Calculations on Cd₄S₃Te [Pmn2₁] with HSEsol yield a calculated lowest direct bandgap of 1.84 eV, a calculated band gap with SOC of 1.74 eV, a density of 5.23 g/cm^3 and a decomposition energy (negative if stable) of 18 meV/atom.
With HSE06, we obtain for Al₂O₇Sb₂Sr [R32] a calculated lowest direct bandgap of 4.67 eV and a calculated band gap with SOC of 4.31 eV.